Simulation summary

When interstitial H near SiO₂-covered polar faces of Al₀.₂₅Ga₀.₇₅N (3.4 Å into the Al0.25Ga0.75N from interface 1, the metal face, (0001), of Al0.25Ga0.75N against SiO2, bonded to 1 N at charge +1, bonded to 2 Al + 1 Ga at charge -1) is calculated with TASK (remark: one site in one model; shallow levels aren't counted; its depth differs with its charge), the preferred charge state in the p-type limit (Fermi level at the Al₀.₂₅Ga₀.₇₅N VBM) is 1 e and the equilibrium charge state with EF at the conduction band edge of Al₀.₂₅Ga₀.₇₅N is -1 e.